Computed values

r²SCAN gives rhombohedral Cd3Zn2Te5 (R3m, no. 160) (uniaxial [11-20] strain of +3%, laterally clamped) (remark: without LO-TO splitting) a highest phonon wavenumber at q = 0 (without LO–TO splitting) of 180 cm^-1.
HSE06 gives orthorhombic K2VI3F (Immm, no. 71) (remark: without LO-TO splitting) a highest phonon wavenumber at q = 0 (without LO–TO splitting) of 321 cm^-1.
MACE-MPA-0 (machine-learned potential) gives tetragonal Sc4Co (I4/m, no. 87) ((100) biaxial strain, ε = +0.5%) (remark: without LO-TO splitting) a highest phonon wavenumber at q = 0 (without LO–TO splitting) of 203 cm^-1.
HSE06 gives YNi (Cmcm) (remark: doubtful: it relaxed to a cell whose proportions differ from the given one's by over 8%; without LO-TO splitting) a highest phonon wavenumber at q = 0 (without LO–TO splitting) of 178 cm^-1.
Stillinger-Weber (force field) gives tetragonal HgZnTe2 (I-42d, no. 122) (remark: without LO-TO splitting) a highest phonon wavenumber at q = 0 (without LO–TO splitting) of 263 cm^-1.
PBEsol predicts that hexagonal Mg2RuGa (P63/mmc, no. 194) (remark: without LO-TO splitting) has a highest phonon wavenumber at q = 0 (without LO–TO splitting) of 310 cm^-1.
PET-OMat-S (machine-learned potential) gives rhombohedral Pb8S3SeTe4 (R-3m, no. 166) (remark: without LO-TO splitting) a highest phonon wavenumber at q = 0 (without LO–TO splitting) of 148 cm^-1.
SevenNet-l3i5 (machine-learned potential) predicts that hexagonal Hf2S (dihafnium sulfide) (P63/mmc, no. 194) (uniaxially strained by +2.4% along [11-20]) (remark: without LO-TO splitting) has a highest phonon wavenumber at q = 0 (without LO–TO splitting) of 324 cm^-1.
PET-OMat-S (machine-learned potential) gives Heusler NbNi2Ga (Fm-3m) (remark: without LO-TO splitting) a highest phonon wavenumber at q = 0 (without LO–TO splitting) of 198 cm^-1.
PBEsol predicts that tetragonal IrAu3 (I4/mmm, no. 139) (remark: without LO-TO splitting) has a highest phonon wavenumber at q = 0 (without LO–TO splitting) of 172 cm^-1.
PET-OMat-S (machine-learned potential) predicts that hexagonal CaPd3Au2 (P6/mmm, no. 191) (remark: without LO-TO splitting) has a highest phonon wavenumber at q = 0 (without LO–TO splitting) of 238 cm^-1.
PBEsol predicts that trigonal MgCd2S2Te (P3m1, no. 156) ((0001) biaxial strain, ε = +4.5%) (remark: without LO-TO splitting) has a highest phonon wavenumber at q = 0 (without LO–TO splitting) of 286 cm^-1.
r2SCAN+D3(BJ) gives Nb4S3Se5 (P3m1) (remark: without LO-TO splitting) a highest phonon wavenumber at q = 0 (without LO–TO splitting) of 372 cm^-1.
r²SCAN predicts that LaYO3 (P-6m2) (remark: without LO-TO splitting) has a highest phonon wavenumber at q = 0 (without LO–TO splitting) of 615 cm^-1.
PET-OMAD-S+D3(BJ) (machine-learned potential) gives monoclinic NbSe2Br2 (C2/m, no. 12) (lattice fixed to that of NbSe2I2) (remark: doubtful: it relaxed to a cell whose proportions differ from the given one's by over 8%; without LO-TO splitting) a highest phonon wavenumber at q = 0 (without LO–TO splitting) of 331 cm^-1.
PBEsol gives W2Nb (Cmcm) (remark: without LO-TO splitting) a highest phonon wavenumber at q = 0 (without LO–TO splitting) of 261 cm^-1.
r²SCAN gives tetragonal Pb3Hf2O7 (I4/mmm, no. 139) (lattice fixed to that of Ba3Hf2O7) (remark: without LO-TO splitting) a highest phonon wavenumber at q = 0 (without LO–TO splitting) of 623 cm^-1.
PET-OMAD-S (machine-learned potential) gives ReB2-type RuB2 (P63/mmc) (-1% uniaxial strain along [0001]) (remark: without LO-TO splitting) a highest phonon wavenumber at q = 0 (without LO–TO splitting) of 721 cm^-1.
PBEsol predicts that AlPS3Se (P1) (+0.8% biaxial strain in the (001) plane) (remark: without LO-TO splitting) has a highest phonon wavenumber at q = 0 (without LO–TO splitting) of 533 cm^-1.
EAM (force field) predicts that tetragonal Co2Pt2CuAl (P4mm, no. 99) (remark: doubtful: it relaxed to a cell whose proportions differ from the given one's by over 8%; without LO-TO splitting) has a highest phonon wavenumber at q = 0 (without LO–TO splitting) of 284 cm^-1.
HSE06 gives orthorhombic Ta2PtPd (Cmmm, no. 65) (remark: without LO-TO splitting) a highest phonon wavenumber at q = 0 (without LO–TO splitting) of 210 cm^-1.
MACE-MPA-0 (machine-learned potential) predicts that LaIr2 (Fd-3m) (remark: without LO-TO splitting) has a highest phonon wavenumber at q = 0 (without LO–TO splitting) of 190 cm^-1.
LDA predicts that cubic Lu3FeSb (Pm-3m, no. 221) (remark: without LO-TO splitting) has a highest phonon wavenumber at q = 0 (without LO–TO splitting) of 191 cm^-1.
r²SCAN predicts that rhombohedral BaSrICl3 (R3m, no. 160) (remark: without LO-TO splitting) has a highest phonon wavenumber at q = 0 (without LO–TO splitting) of 189 cm^-1.